Computed values

Formula & Space group & System & Method & Remark & Result \\
\hline
AlNi & - & (110)-oriented slab, approximately 12 Å thick, with Pt on the outermost Al sites & GGA-PBE & - & density of electronic states g(E) within roughly 0.2 eV on either side of the Fermi level 0.613 states/eV per atom \\
delta-NW & - & (11-20) surface, film 7.1 angstroms in thickness & r²SCAN & - & density of electronic states g(E) within roughly 0.2 eV on either side of the Fermi level 0.534 states/eV per atom \\
Au$_{2}$Nb$_{3}$ & - & (001)-oriented slab, approximately 8 Å thick, with Hg on the outermost Au sites & GGA-PBEsol & doubtful & density of electronic states g(E) within roughly 0.2 eV on either side of the Fermi level 1.011 states/eV per atom \\
monoclinic Al$_{3}$SiSnY$_{2}$ & Cm & (010) surface, film 8.2 angstroms in thickness & GGA-PBEsol & - & density of electronic states g(E) within roughly 0.2 eV on either side of the Fermi level 0.534 states/eV per atom \\
vacancy-ordered double perovskite Cs2MoCl6 & Fm-3m & (111) surface, 12.2 Å film & GGA-PBE & - & density of electronic states g(E) within roughly 0.2 eV on either side of the Fermi level 0.788 states/eV per atom; spin polarization near the Fermi level 100 %; max. atomic spin moment m$_{s}$ 1.331 μ_B \\
cubic Pd & Fm-3m & - & GGA-PBE & - & density of electronic states g(E) within roughly 0.2 eV on either side of the Fermi level 2.096 states/eV per atom; mean carrier speed at the Fermi energy 2.969 10⁵ m/s \\
TiCo2Hg & Fm-3m & (110) surface, 4.3 Å film & GGA-PBE & - & density of electronic states g(E) within roughly 0.2 eV on either side of the Fermi level 1.097 states/eV per atom \\
orthorhombic Mo$_{2}$Ta$_{2}$W & Fmmm & (010) surface, film 4.6 angstroms in thickness & GGA-PBEsol & - & density of electronic states g(E) within roughly 0.2 eV on either side of the Fermi level 1.232 states/eV per atom \\
tetragonal CoFe$_{2}$Ni & P4/mmm & - & LDA & - & density of electronic states g(E) within roughly 0.2 eV on either side of the Fermi level 1.281 states/eV per atom; mean carrier speed at the Fermi energy 2.232 10⁵ m/s; spin polarization near the Fermi level -75.28 %; max. atomic spin moment m$_{s}$ 2.581 μ_B \\
MoSeTe & Pm & sheet, 2 layers & rev-vdW-DF2 & - & density of electronic states g(E) within roughly 0.2 eV on either side of the Fermi level 0.274 states/eV per atom \\
WC-type CTa & - & (11-20) surface, film 10.6 angstroms in thickness & GGA-PBE & - & density of electronic states g(E) within roughly 0.2 eV on either side of the Fermi level 0.605 states/eV per atom \\
monoclinic Mo$_{2}$Nb$_{2}$W & C2/m & (100) surface, film 19.5 angstroms in thickness & GGA-PBEsol & - & density of electronic states g(E) within roughly 0.2 eV on either side of the Fermi level 0.625 states/eV per atom \\
GeNi & - & (001)-oriented slab, thickness t ≈ 9 Å & GGA-PBEsol & doubtful & density of electronic states g(E) within roughly 0.2 eV on either side of the Fermi level 0.488 states/eV per atom \\
epsilon-Cu$_{3}$Sn & Pmmn & - & GGA-PBEsol & - & density of electronic states g(E) within roughly 0.2 eV on either side of the Fermi level 0.266 states/eV per atom \\
Si4C & R3m & (11-20) surface, 7.0 Å film & GGA-PBEsol & - & density of electronic states g(E) within roughly 0.2 eV on either side of the Fermi level 0.179 states/eV per atom \\
orthorhombic SiSr & Cmcm & (100) surface, film 7.1 angstroms in thickness & rev-vdW-DF2 & - & density of electronic states g(E) within roughly 0.2 eV on either side of the Fermi level 0.733 states/eV per atom \\
trigonal AuNiPdSn & P3m1 & (11-20) surface, film 6.0 angstroms in thickness & GGA-PBEsol & doubtful & density of electronic states g(E) within roughly 0.2 eV on either side of the Fermi level 0.783 states/eV per atom \\
hexagonal BiIn$_{2}$ & P6$_{3}$/mmc & (11-20) surface, film 5.4 angstroms in thickness & GGA-PBEsol & - & density of electronic states g(E) within roughly 0.2 eV on either side of the Fermi level 0.396 states/eV per atom \\
orthorhombic IrRu$_{2}$ & Immm & - & GGA-PBE & - & density of electronic states g(E) within roughly 0.2 eV on either side of the Fermi level 1.003 states/eV per atom; mean carrier speed at the Fermi energy 5.661 10⁵ m/s \\
Pt & - & (111)-oriented slab, thickness t ≈ 9 Å & GGA-PBEsol & - & density of electronic states g(E) within roughly 0.2 eV on either side of the Fermi level 1.923 states/eV per atom \\
trigonal SeTeZr & P3m1 & - & GGA-PBEsol & - & density of electronic states g(E) within roughly 0.2 eV on either side of the Fermi level 0.266 states/eV per atom; mean carrier speed at the Fermi energy 4.293 10⁵ m/s \\
rhombohedral MnNi & R-3m & - & RPBE & doubtful & density of electronic states g(E) within roughly 0.2 eV on either side of the Fermi level 1.666 states/eV per atom; mean carrier speed at the Fermi energy 2.798 10⁵ m/s \\
cubic Sb$_{2}$Zn & Pa-3 & (001) surface, film 6.6 angstroms in thickness & optB88-vdW & doubtful & density of electronic states g(E) within roughly 0.2 eV on either side of the Fermi level 0.310 states/eV per atom \\
TaB & Cmcm & - & WC & - & density of electronic states g(E) within roughly 0.2 eV on either side of the Fermi level 0.213 states/eV per atom; mean carrier speed at the Fermi energy 6.295 10⁵ m/s \\
orthorhombic HfN$_{3}$TiV & Imm2 & (010) surface, film 6.5 angstroms in thickness & r²SCAN & - & density of electronic states g(E) within roughly 0.2 eV on either side of the Fermi level 0.452 states/eV per atom; spin polarization near the Fermi level 30.71 % \\
fcc Ac & - & (110) surface, film 9.8 angstroms in thickness & r²SCAN & doubtful & density of electronic states g(E) within roughly 0.2 eV on either side of the Fermi level 1.750 states/eV per atom \\
tetragonal Ag$_{3}$In & I4/mmm & (100) surface, film 4.2 angstroms in thickness & optB88-vdW & doubtful: the k-mesh, or the interpolation on it, may be too coarse & density of electronic states g(E) within roughly 0.2 eV on either side of the Fermi level 0.309 states/eV per atom \\
CoNiAl2 & P21 & - & GGA-PBEsol & - & density of electronic states g(E) within roughly 0.2 eV on either side of the Fermi level 0.764 states/eV per atom \\
monoclinic GePd$_{2}$Si & P2$_{1}$ & - & r²SCAN & - & density of electronic states g(E) within roughly 0.2 eV on either side of the Fermi level 0.285 states/eV per atom \\
hcp Au & - & - & LDA & doubtful & density of electronic states g(E) within roughly 0.2 eV on either side of the Fermi level 0.255 states/eV per atom \\
tetragonal Ga$_{2}$Zr$_{3}$ & P4/mbm & (100) surface, film 10.9 angstroms in thickness & LDA & - & density of electronic states g(E) within roughly 0.2 eV on either side of the Fermi level 1.289 states/eV per atom \\
monoclinic I$_{2}$N$_{2}$NbW & Cm & - & LDA & - & density of electronic states g(E) within roughly 0.2 eV on either side of the Fermi level 0.333 states/eV per atom \\